Calculated properties

hexagonal LiMg$_4$Os$_2$H$_{13}$ (space group P6$_3$/mmc), magnesium-on-lithium antisite | r²SCAN with HSE06 band edges (remark: further charges may be stable) | unpaired electrons (charge +1): 0.00 | unpaired electrons (charge 0): 1
monoclinic DyMoO$_4$Cl (space group C2/m), substitutional manganese impurity at the molybdenum site | r²SCAN with HSE06 band edges (remark: further charges may be stable) | emission width at 300 K (electron capture at charge 0): 0.65 eV
monoclinic La$_2$Ti$_3$O$_9$ (space group C2/m), (31-1) surface plane, outermost layer Ti$_3$O$_6$, subsurface La$_2$O$_3$, from the bulk band edges | DFT-r2SCAN | ionization potential: 6.62 eV
tetragonal Sc$_2$Mg$_2$CuAu$_2$Zn (space group P-4m2), (001) surface plane, outermost layer ScMg, subsurface CuAu | DFT-r2SCAN | work function: 3.31 eV
c-boron nitride, substitutional silicon impurity at the boron site neighboring the nitrogen vacancy | PBE0 | transition level above valence band (+2/+1): 2.97 eV | transition level above valence band (+1/0): 3.24 eV | transition level above valence band (0/-1): 4.35 eV | transition level above valence band (-1/-2): 4.94 eV
Ag2CdSiS4 (space group Pmn21), N on S's site, site 2a at 0 0.39 0.87 | r²SCAN with HSE06 band edges | unpaired electrons (charge 0): 1 | unpaired electrons (charge -1): 0.00
Mg2Sn2AsP3 (space group C2), (100) surface, ending in half a plane of P over MgSn, from the bulk band edges | DFT-HSE06 | ionization potential: 5.81 eV
tetragonal BeCdSn$_2$As$_4$ (space group I-4), (101) surface plane, outermost layer half a layer of Cd, subsurface As, from the bulk band edges | r²SCAN+rVV10 | ionization potential: 4.85 eV
Co2P3O10 (space group P-1), (01-1) surface, ending in O over Co2O3 | r²SCAN+U | outer atoms move out from slab middle (O): -0.06 Å
MgCdTe2 (space group P-4m2), (100) surface, ending in MgTe over CdTe, from the bulk band edges | DFT-HSE06 | electron affinity: 3.62 eV
CdSiAsP (space group Cc), As on P's site, in the growth that favours it most | r²SCAN with HSE06 band edges | formation energy with Fermi level in mid gap: 0.02 eV
tetragonal tin(II) oxysulfate (space group P-42$_1$c), substitutional chlorine impurity at the oxygen site, reduced coordinates (0.15, 0.32, 0.44), position 8e | DFT-HSE06 | transition level above valence band (+1/-1): 1.79 eV | transition level below conduction band (+1/-1): 2.81 eV
triclinic C$_9$H$_7$NaO$_7$ (space group P-1), (111) surface plane, outermost layer H, subsurface H (out of HO), NaC$_2$, O (out of HO) and O | r²SCAN+rVV10 | tensile surface stress averaged over directions: 0.2 N/m
Ba5Ta4O15 (space group P-3m1), (10-10) surface, ending in half a plane of O over Ba2TaO2, from the bulk band edges | DFT-r2SCAN | electron affinity: 2.01 eV
monoclinic BaGa$_2$Si$_2$O$_8$ (space group C2/c), (11-1) surface plane, outermost layer GaSi, subsurface 2 O, from the bulk band edges | DFT-HSE06 | electron affinity: 2.04 eV
hexagonal Fe$_6$Ge$_2$B (space group P-62m), (0001) surface plane, outermost layer Fe$_3$B, subsurface Fe$_3$Ge$_2$ and, on the other side, outermost layer Fe$_3$Ge$_2$, subsurface Fe$_3$B | DFT-r2SCAN | mean surface energy: 2.07 J/m² | mean tensile surface stress averaged over directions: 0.5 N/m
monoclinic Zn$_2$Si$_2$SbAs$_3$ (space group C2), zinc vacancy, at the allowed chemical potentials that minimize its formation energy | r²SCAN with HSE06 band edges | formation energy with Fermi level at valence band top (charge 0): 2.24 eV | formation energy with Fermi level at valence band top (charge -1): 2.32 eV | formation energy with Fermi level at valence band top (charge -2): 2.70 eV
Sc2Rh4InAl (space group P4/mmm), (101) surface, ending in Rh over InAl | DFT-r2SCAN | work function: 4.66 eV
tetragonal LaMnCoGe$_2$ (space group I-4m2), (103) surface plane, outermost layer Mn, subsurface Ge | DFT-r2SCAN | work function: 3.57 eV
trigonal Sc$_3$N$_2$ (space group P-3m1), (10-10) surface plane, outermost layer half a layer of Sc, subsurface ScN | DFT-r2SCAN | outer atoms move out from slab middle (Sc): -0.19 Å
triclinic Cd(CH$_4$N$_2$S)$_2$(SCN)$_2$·2H$_2$O (space group P-1), substitutional indium impurity at the cadmium site, chemical potentials set by the host's decomposition products | r²SCAN+rVV10 with HSE06 band edges | formation energy with Fermi level in mid gap: 1.20 eV
triclinic C$_2$H$_5$KN$_3$O$_4$PS (space group P-1), neutral nitrogen vacancy, N-rich chemical potentials, position 2i, (x, y, z) = (0.22, 0.64, 0.45) | r²SCAN+rVV10 | unrelaxed formation energy: 7.16 eV | change of net moment: 1 μB
triclinic Pb$_2$B$_2$O$_5$ (space group P1), self-trapped hole polaron | DFT-r2SCAN | trapping energy: 0.64 eV | level above valence band: 1.63 eV | distortion energy: 0.99 eV
MgBeSi2P4 (space group I-4), Si on Be's site | r²SCAN with HSE06 band edges (remark: further charges may be stable) | zero phonon line (hole capture at charge +1): 1.37 eV | relaxation energy (hole capture at charge +1): 0.29 eV | mean phonon energy (hole capture at charge +1): 41 meV | lower bound on the Huang Rhys factor (hole capture at charge +1): 7.1 | classical barrier to nonradiative capture (hole capture at charge +1): 0.98 eV | emission peak if radiative (hole capture at charge +1): 1.08 eV
scheelite gadolinium niobate, (112) surface plane, outermost layer O, subsurface 2 O | DFT-r2SCAN | filled surface states above valence top: 0.31 eV | tensile surface stress averaged over directions: 1.0 N/m
monoclinic Sr$_3$Al$_2$P$_4$ (space group C2/c), phosphorus-on-aluminum antisite | r²SCAN with HSE06 band edges (remark: further charges may be stable) | transition level above valence band (+2/0): 0.79 eV | transition level below conduction band (+2/0): 1.18 eV | transition level above valence band (0/-2): 1.62 eV | transition level below conduction band (0/-2): 0.35 eV
Y3Ni13B2 (space group P6/mmm), B and Ni on each other's sites, charge: 0 | DFT-r2SCAN | energy to exchange two nearby atoms: 1.79 eV
RbZn2(BO3)Cl2 (space group R32) | r²SCAN with HSE06 band edges (remark: only lower bounds) | n type limit below conduction band: 0.90 eV
tetragonal germanium dioxide, substitutional gallium impurity at the germanium site neighboring a substitutional silicon impurity at the germanium site | DFT-HSE06 (remark: shallow levels aren't counted) | highest stable charge: 1 e | lowest stable charge: -1 e
D022 NbPd$_3$, (101) surface plane, outermost layer Pd, subsurface Pd and Nb | DFT-r2SCAN | work function: 4.55 eV
Y3CuSiS7 (space group P63), P on Si's site, in the growth that favours it most | r²SCAN with HSE06 band edges (remark: further charges may be stable) | formation energy with Fermi level in mid gap: 0.32 eV
orthorhombic dysprosium chloride (space group Cmcm), (010) surface plane, outermost layer Cl, subsurface 2 Cl, from the bulk band edges | r²SCAN+rVV10 (remark: 4f levels left out) | ionization potential: 7.85 eV